Simulation summary

DFT (r2SCAN) gives KYbS₂O₈ in P-1 a potassium electric field gradient (Vzz) of -2.07 ×10²¹ V/m², an EFG asymmetry (K) of 0.87, a magnitude of CQ(K) of 3.02 MHz and a highest nuclear quadrupole resonance frequency of potassium of 1.69 MHz.
hybrid DFT (HSE06) predicts that Rb₈O₅ in C2/m has a maximum absolute local magnetic moment on O (atomic-sphere integration) of 0.82 Bohr magnetons.
DFT (r2SCAN) gives ZnCu₂PtSc₄ in R-3m an elastic stiffness constant C11 of 174 GPa, an elastic stiffness constant C12 of 73.0 GPa, an elastic stiffness constant C13 of 62.0 GPa, an elastic stiffness constant C33 of 184 GPa, an elastic stiffness constant C44 of 42.3 GPa and an elastic stiffness constant C14 of -12.3 GPa.
DFT (r2SCAN) predicts that CuMnRhO6 in C2/c has an asymptotic Curie temperature of -244 K.